[PET-OMat-S+D3(BJ) (machine-learned potential)] Rb2SrSnIBr5 (Pmmm): wavenumber of the lowest-lying optical phonon at the Brillouin zone centre (negative if imaginary) = -53.58 cm^-1
[DFT (PBE)] hexagonal close-packed Zr: wavenumber of the lowest-lying optical phonon at the Brillouin zone centre (negative if imaginary) = 76.43 cm^-1
[PET-MAD-S 1.6 (machine-learned potential)] trirutile-type Li2TiF6, ε_biax = -1.5% in the (001) plane: wavenumber of the lowest-lying optical phonon at the Brillouin zone centre (negative if imaginary) = 59.31 cm^-1
[PET-OMat-S (machine-learned potential)] Ga2AlP2As (P3m1): wavenumber of the lowest-lying optical phonon at the Brillouin zone centre (negative if imaginary) = 67.20 cm^-1